First-principles data

* Cu(BF₄)₂ (C2/m): r²SCAN+U+rVV10 magnitude of CQ(B) 0.875 MHz, highest NQR transition frequency for B 0.476 MHz